Calculated properties

formula & symmetry & theory & remark & calculated lowest unoccupied minus highest occupied band energy on the Brillouin-zone sampling grid (can exceed the band gap, 0 if smaller than 0.1 eV) [eV] \\
\hline
cubic CoHgMn4O8 & F-43m & PBE+U & - & 0.00 \\
monoclinic MnP3V3 & C2/m & GGA-PBE & - & 0.00 \\
hexagonal CaO9Sr3V2 & P-62c & r2SCAN meta-GGA & - & 2.26 \\
orthorhombic Co2MgMn2O8 & Imm2 & r2SCAN meta-GGA & - & 1.19 \\
rhombohedral O6PdSr3V & R-3c & r2SCAN meta-GGA & - & 0.18 \\
trigonal CaF6FeTl & P-31c & r2SCAN meta-GGA & - & 2.32 \\
triclinic Ag2FO2V & P-1 & r2SCAN meta-GGA & - & 0.00 \\
tetragonal O5SbV2 & I4_1/amd & r2SCAN meta-GGA & - & 0.00 \\
monoclinic AgMo2NiO8 & C2/c & r2SCAN meta-GGA & - & 0.49 \\
triclinic Cs4Ge2NiO7 & P-1 & r2SCAN meta-GGA & - & 1.18 \\
tetragonal Co4Mn8Pr & I4/mmm & GGA-PBE & 4f levels left out & 0.00 \\
monoclinic Co3K2O6Pd & C2/m & r2SCAN meta-GGA & - & 0.81 \\
monoclinic IrMn2Na3O6 & C2/m & r2SCAN meta-GGA & - & 0.00 \\
orthorhombic AgCuO6V2 & Cmcm & r2SCAN meta-GGA & - & 0.00 \\
orthorhombic Mn7P4PrTm & Pmn2_1 & GGA-PBE & 4f levels left out & 0.00 \\
orthorhombic CoCu5O4 & Aea2 & r2SCAN meta-GGA & - & 0.00 \\